Computed values

Ru(CH2CHCHCH2)(CO)3 on Ru(0001) with 7.5 preadsorbed CO per nm², surface cell area 1.59 nm² by optB88-vdW//rev-vdW-DF2 (remark: the same calculation in rev-vdW-DF2 missed its lab check on clean surfaces; a ligand is bound by another atom than usual; it binds differently on the clean surface) → ΔE_ads relative to the clean surface (positive = weaker adsorption) 1.17 eV